Calculated properties

optPBE-vdW run on indium(III) telluride (C2/m, monoclinic) finished: calculated band gap = 0.69 eV [experiment: In2Te3 (α, F-43m): band gap 1.1 eV (298 K)]